{"formula": "VCaO3", "sg": "Cmcm", "xc": "PBEsol", "lowest q = 0 optical phonon frequency ν_opt (minus sign if imaginary) [1/cm]": 58.20}
{"formula": "Mo5W3", "sg": "C2", "case": "using the Ta3Mo5 cell parameters", "xc": "r2SCAN", "mean nearest-neighbor separation [angstrom]": 2.760, "mean bond length between the W site and its 14 nearest neighbours [angstrom]": 2.956}
{"formula": "CaZrSb2", "sg": "R3m", "xc": "r2SCAN", "lowest q = 0 optical phonon frequency ν_opt (minus sign if imaginary) [1/cm]": 111.0}
{"formula": "Au7Ni", "sg": "Fm-3m", "xc": "HSE06", "lowest q = 0 optical phonon frequency ν_opt (minus sign if imaginary) [1/cm]": 40.22}
{"formula": "AlMn", "sg": "P4/mmm", "case": "under 5 GPa pressure", "xc": "HISS", "net spin moment [μ_B/atom]": 1.87}
{"formula": "CaS2", "sg": "I4/mcm", "xc": "r2SCAN", "m_h* (harmonic average over directions) [m_0]": 0.463, "G_H [GPa]": 38.15, "Young's modulus E in the Hill approximation [GPa]": 94.54, "elastic modulus C11 [GPa]": 106.3, "elastic modulus C12 [GPa]": 68.52}
{"formula": "MoYRa2O6", "sg": "Fm-3m", "case": "ε_biax = -0.75% in the (001) plane", "xc": "PET-MAD-S 1.6 (machine-learned potential)", "strain energy [meV per atom]": 1.522, "mean in-plane normal stress in the tension-positive convention [GPa]": -2.049}
{"formula": "RhYPO", "sg": "P4/nmm", "xc": "LDA", "remark": "doubtful: it includes the strain energy of another functional's geometry", "ΔH_f [eV/atom]": -2.25}
{"formula": "NbV2S3", "sg": "R32", "xc": "PBEsol+DMFT", "largest local d moment surviving at long times in the paramagnet [μ_B]": 0.472, "highest instantaneous on-site magnetic moment of the d electrons [μ_B]": 1.961, "effective mass enhancement": 1.403}
{"formula": "Rb2Li2TeSe", "sg": "Imma", "xc": "HSE06", "mean Se–neighbor distance (4 nearest neighbors) [angstrom]": 2.664}
{"formula": "BiNiTe", "sg": "P3m1", "xc": "BEEF-vdW", "average DOS within approximately ±0.4 eV of the Fermi level [states/eV per atom]": 0.494}
{"formula": "PtZrSe2Te2", "sg": "C2/m", "xc": "optB88-vdW", "calculated energy gap [eV]": 0.00}